RPBE on rescaled r²SCAN geometries run on niobium monophosphide (NbP) (I4_1md, no. 109), freestanding 0.67 nm (100) film, 4-atomic-layer slab, ordered N adsorption on the top side at a coverage of 2.6 × 10¹⁴ atoms/cm² (remark: functionals differ widely on its moments) finished: largest atomic magnetic moment = 0.00 μB
r²SCAN run on titanium (Ti) (P6_3/mmc, no. 194), free-standing [0001] nanowire (d = 0.58 nm), periodic cell containing 7 atoms (remark: partly reconstructed from the ideal cut; a lower magnetic state may have been missed; magnetic here, unlike the bulk, perhaps spuriously) finished: largest atomic magnetic moment = 1.60 μB, lowest atomic magnetic moment (negative if opposed to the largest) = -1.26 μB, net sum of the atomic magnetic moments (per 7-atom cell) = 1.62 μB
PBEsol on rescaled r²SCAN geometries run on cobalt monosilicide (CoSi) (P2_13, no. 198), freestanding 1.86 nm (110) film, 36 atomic layers thick, Si termination on both surfaces, each cut 0.58 Å above the underlying Co/Si plane (remark: functionals differ widely on its moments) finished: largest atomic magnetic moment = 0.24 μB, lowest atomic magnetic moment (negative if opposed to the largest) = 0.00 μB, net sum of the atomic magnetic moments (per 48-atom cell) = 1.18 μB
GGA-PBEsol run on Co (P63/mmc), free-standing 1.19 nm thick (0001) film, 6 atomic layers, with 9.6 N atoms/nm² adsorbed in an ordered layer on the top face finished: largest atomic magnetic moment = 1.70 μB, lowest atomic magnetic moment (negative if opposed to the largest) = -0.04 μB, net sum of the atomic magnetic moments (per 13-atom cell) = 17.43 μB
r²SCAN run on CoSi2 (Fm-3m), cleavage through a sheet of Cr on Co sites in the (111) plane, fluorite-type structure, 2.05 Cr per nm² or 1 per 4 primitive cells of the plane, neutral cell, cut between atomic planes 1.53 Å apart, with Si outermost on both sides finished: largest atomic magnetic moment (at a rigid opening of 0.25 Å) = 1.95 μB, largest atomic magnetic moment (at a rigid opening of 0.45 Å) = 2.04 μB, largest atomic magnetic moment (at a rigid opening of 0.65 Å) = 2.07 μB, largest atomic magnetic moment (at a rigid opening of 0.9 Å) = 2.08 μB, largest atomic magnetic moment (at a rigid opening of 1.4 Å) = 2.06 μB, largest atomic magnetic moment (at a rigid opening of 2.2 Å) = 2.12 μB
r²SCAN run on Ta2N (P-3m1), free-standing 0.65 nm diameter [0001] nanowire, 12 atoms per repeat, as Ta8N4 (remark: magnetic here, unlike the bulk, perhaps spuriously; another spin state competes) finished: largest atomic magnetic moment = 0.21 μB, lowest atomic magnetic moment (negative if opposed to the largest) = 0.00 μB, net sum of the atomic magnetic moments (per 12-atom cell) = 0.88 μB
r²SCAN run on rhenium (Re) (P6_3/mmc, no. 194), free-standing [0001] nanowire (d = 0.46 nm), periodic cell containing 5 atoms (remark: the relaxation wasn't fully converged; magnetic here, unlike the bulk, perhaps spuriously; a lower magnetic state may have been missed) finished: largest atomic magnetic moment = 0.53 μB, lowest atomic magnetic moment (negative if opposed to the largest) = -0.50 μB, net sum of the atomic magnetic moments (per 5-atom cell) = 0.81 μB
RPBE on rescaled r²SCAN geometries run on tantalum(III) nitride (TaN) (Fm-3m, no. 225), free-standing [111] nanowire (d = 0.65 nm), Ta12N12 per period, 24 atoms in total (remark: partly reconstructed from the ideal cut; functionals differ widely on its moments) finished: largest atomic magnetic moment = 0.00 μB
RPBE on rescaled r²SCAN geometries run on titanium disilicide (TiSi2) (Cmcm, no. 63), free-standing [001] nanowire (d = 0.45 nm), TiSi3 per period, 4 atoms in total (remark: partly reconstructed from the ideal cut) finished: largest atomic magnetic moment = 1.40 μB, lowest atomic magnetic moment (negative if opposed to the largest) = -0.04 μB, net sum of the atomic magnetic moments (per 4-atom cell) = 1.36 μB
PBEsol on rescaled r²SCAN geometries run on rhodium monosilicide (RhSi) (Pnma, no. 62), free-standing [010] nanowire (d = 1.06 nm), Rh10Si10 per period, 20 atoms in total (remark: functionals differ widely on its moments) finished: largest atomic magnetic moment = 0.00 μB
PBEsol on rescaled r²SCAN geometries run on Ta2Si (I4/mcm), free-standing 0.83 nm diameter [100] nanowire, 21 atoms per repeat, as Ta14Si7 (remark: functionals differ widely on its moments) finished: largest atomic magnetic moment = 0.00 μB
r²SCAN run on OsAl (Pm-3m, no. 221), free-standing [111] nanowire (d = 0.57 nm), Al5Os5 per period, 10 atoms in total (remark: partly reconstructed from the ideal cut; magnetic here, unlike the bulk, perhaps spuriously; functionals differ widely on its moments) finished: largest atomic magnetic moment = 0.45 μB, lowest atomic magnetic moment (negative if opposed to the largest) = -0.22 μB, net sum of the atomic magnetic moments (per 10-atom cell) = 0.85 μB
r²SCAN run on hafnium disilicide (HfSi2) (Cmcm, no. 63), free-standing [100] nanowire (d = 0.58 nm), Hf2Si4 per period, 6 atoms in total (remark: magnetic here, unlike the bulk, perhaps spuriously; another spin state competes) finished: largest atomic magnetic moment = 0.16 μB, lowest atomic magnetic moment (negative if opposed to the largest) = 0.01 μB, net sum of the atomic magnetic moments (per 6-atom cell) = 0.46 μB